Computed values

## tetragonal Mn4NiN5 (space group I4/m, #87)
r²SCAN results
total magnetic moment per atom: 0.00 Bohr magnetons per atom

## PtHg2 (space group P4/mmm)
PBEsol results
total magnetic moment per atom: 0.00 Bohr magnetons per atom

## hexagonal ordered Hf0.5Ti0.5B2 (space group P6/mmm, #191)
r²SCAN results
total magnetic moment per atom: 0.00 Bohr magnetons per atom

## Ag (space group Cmcm)
r²SCAN results
total magnetic moment per atom: 0.00 Bohr magnetons per atom

## tetragonal VTiC (space group I-42d, #122)
r²SCAN results
total magnetic moment per atom: 0.00 Bohr magnetons per atom

## orthorhombic AuPt2O6 (space group Pnnm, #58)
r²SCAN results
total magnetic moment per atom: 0.00 Bohr magnetons per atom

## triclinic ThAlGa3CaN6 (space group P1, #1)
PBEsol results
total magnetic moment per atom: 0.00 Bohr magnetons per atom

## monoclinic Pt3Zn2O8 (space group C2/m, #12)
r²SCAN results
total magnetic moment per atom: 0.00 Bohr magnetons per atom